Q: What does r²SCAN+U+rVV10 give for VBr2 in P-3m1 (at 600 K)?
A: The lattice thermal conductivity is 4.2 W/(m K), the isotopically pure lattice thermal conductivity is 4.2 W/(m K), the lattice thermal conductivity in 100 nm grains is 3.4 W/(m K), the lattice thermal diffusivity is 2.6 mm²/s, the isochoric heat capacity is 1.60 MJ/(m³ K) and the heat capacity weighted anharmonic linewidth percent of frequency is 2.1.